DFT results

compound, space group, functional, me* (∥ ab) [m_e], electron mass parallel to the c-axis [m_e]
Ba5Sb3O, I4/mcm, r2SCAN+rVV10, 1.2, 33